Calculated properties

Task: estimate the DFT-LDA result for neutral antisite Ti on the In sublattice in Ti3In in No. 221 (indium-rich, 32 atoms/cell) (remark: doubtful: it includes the strain energy of another functional's geometry).
Answer: defect formation energy 1.33 eV

Q: What does MACE-MPA-0 (machine-learned potential) give for a neutral W vacancy in WMn2Si in P4/mmm (32-atom cell, from the pure elements)?
A: The defect formation energy is 1.35 eV.

Task: estimate the SCAN result for a neutral O interstitial in SrAg5 in F-43m (24-atom cell, Ag-rich) (remark: doubtful: it includes the strain energy of another functional's geometry).
Answer: defect formation energy -2.07 eV

Q: What does MS-PBEl give for a neutral native Hf interstitial in HfZrS2Se2 in No. 10 (24-atom cell, μ_i = μ_i(pure element)) (remark: doubtful: it includes the strain energy of another functional's geometry)?
A: The defect formation energy is -1.19 eV.